Computed values

Crystal & Symmetry & System & Theory & Result \\
\hline
ZrTeSe4 & P2/m & isolated sheet, 2-layer slab & mTASK & EA 4.2 eV \\
strontium scandate & Cmcm & bismuth at the scandium position (Bi(Sc)), 1 out of 12 & HSE06 hybrid DFT & calculated largest energy gap near the Fermi level 3.392 eV; calculated HOMO-LUMO gap 3.392 eV \\